baddeleyite (ZrO2), Ga–Ge defect pair (Ga_Zr–Ge_Zr), charge 0, spin 1/2, about C1 symmetry, nucleus: Zr with 7 O at 2.02 to 2.37 Å, 2.37 Å from the atom with the most spin
functional: r2SCAN on HSE06 geometries
remark: a lower, rearranged state exists; the sign means little, as η is near 1
quadrupole coupling eQVzz/h of ⁹¹Zr: -47.8 MHz

low quartz (SiO2), Sn–Zr defect pair (Sn_Si–Zr_Si), charge +1, spin 1/2, about C1 symmetry, nucleus: Zr with 6 O at 1.89 to 2.74 Å, part of the defect, 2.33 Å from the atom with the most spin
functional: HSE06
quadrupole coupling eQVzz/h of ⁹¹Zr: -70.8 MHz
field-gradient asymmetry η: 0.51
net spin on the atom (in its Voronoi cell): -0.013 electrons
net s spin on the atom (in its PAW sphere): -0.002 electrons
net d spin on the atom (in its PAW sphere): -0.009 electrons